Simulation summary

Crystal	Space group	Case	Functional	Remark	Vibrational frequency below which modes carry 50% of the phonon heat flux [THz]	MFP below which phonons contribute 50% of the lattice thermal conductivity [nm]
ZnTe	F-43m	Ge on Te's site, charge -2, no free-carrier scattering, 1e20 defects/cm³, 300 K, relaxation-time approximation	PBEsol (partly with r²SCAN force constants) + T-matrix and Boltzmann transport	the same calculation in r2SCAN missed its lab check on dopants that give free carriers; the defect's scattering is probably a little low; the change in the bonds probably reaches beyond the atoms calculated	0.88	530